* corundum (Al2O3), oxygen divacancy (VO–VO), charge -1, spin 1/2, about Ci symmetry, nucleus: O with 4 Al at 1.84 to 1.97 Å, 3.04 Å from the atom with the most spin, mean of 2 alike: r²SCAN on HSE06 geometries (remark: in a test radical the isotropic part was over 25% off the all-electron value) isotropic ¹⁷O hyperfine coupling a -21.1 MHz, axial ¹⁷O hyperfine coupling b (A∥ = a + 2b) -1.73 MHz
* gas-phase reaction Al(CH2CHCH2)(CH3)2 → Al(CH3)2 + CH2CHCH2: CCSD(T)//PBE0-D3(BJ) (remark: not checked against measurements; the program warned about an electronic state) reaction enthalpy at 298 K 287.6 kJ/mol
* reaction C6H6* → cyclo[CCHCHCHCHCH]* + H* on Ru/Si-terminated CsCl-type RuSi(110): RPBE//rev-vdW-DF2 (remark: the barrier may be too low, as DFT didn't follow the whole path) energy of the transition state relative to the gas-phase reactant 1.57 eV
* porous OSG low-k dielectric (SiCOH) with Si:CH3 = 3:2 (represented by Si27C18O45H54), one triplet O2 molecule, at one cell's bottleneck, centred 2.66 Å from the nearest atom of the undisturbed glass, closest contact O to H 2.69 Å: transition-state theory on r²SCAN+rVV10 (remark: not checked against measurements; the glass is a bond-switching model; the search can miss sites where the gas takes an electron or reacts; may be far too high, as there is hardly a barrier; the top is approximate, as no saddle converged; uncertain by an order of magnitude or more; a real film may be far more permeable) log10 of the permeability in mol/(m s Pa) (that cell's, dilute gas, 25 °C) -11.5, log10 of the permeability in mol/(m s Pa) (that cell's, dilute gas, 200 °C) -11.9, log10 of the permeability in mol/(m s Pa) (that cell's, dilute gas, 400 °C) -12.0